Calculated properties

Crystal, Symmetry, Functional, Mean energy of a set of vacancies [eV]
Ti2NbTc3, Cmmm, r²SCAN, 2.53
orthorhombic BaLa4Au4, Immm, r²SCAN, 1.27
Zr6GeSi, P-4, r²SCAN, 2.43
cubic Sc2Fe3Co, P-43m, r²SCAN, 2.88
cubic Zr4CoNi3Ge4, P-43m, r²SCAN, 2.33
tetragonal Y4MgSi3, I4/mcm, r²SCAN, 1.83
tetragonal CaCo2Si2, P4/nmm, r²SCAN, 1.25
hexagonal Zr2Mn3Ge, P63/mmc, r²SCAN, 2.27
Nb8Rh8GaGe7, F-43m, r²SCAN, 2.22
orthorhombic Sc8Zr4ReCo2InSi2, Immm, r²SCAN, 2.34
orthorhombic ErTmAu2, Amm2, r²SCAN, 1.69
tetragonal V7Ir, I4/mmm, r²SCAN, 2.33
orthorhombic CaAu, Pnma, r²SCAN, 1.19
hexagonal NbWSi, P-62m, r²SCAN, 2.40
ZrNbSi, P4/nmm, r²SCAN, 3.15
hexagonal Zr2MoAl3, P63/mmc, r²SCAN, 2.49
Ni7Si, P4332, r²SCAN, 1.18
orthorhombic Ta2FeOsAl2, Cmcm, r²SCAN, 2.54
orthorhombic Ta2IrAl3, Cmcm, r²SCAN, 2.14
L10 MnPd, P4/mmm, r²SCAN, 1.37
orthorhombic MnCo4Ga3, Pmmm, r²SCAN, 0.49
tetragonal Hf4PdAu, P4/mmm, r²SCAN, 2.54
ScHfRe3Al, P63mc, r²SCAN, 3.54
tetragonal BaAu4In4, P42/nmc, r²SCAN, 0.85